Computed values

When In7AlO12 (space group I41/acd) is calculated with DFT (r2SCAN), the ΔE$_{f}$ is -2.00 eV atom⁻¹.
We ran r2SCAN+U on GaCrTeO$_{6}$ (space group P4$_{2}$nm) and found that its atomic volume is 10.4 Å³/atom.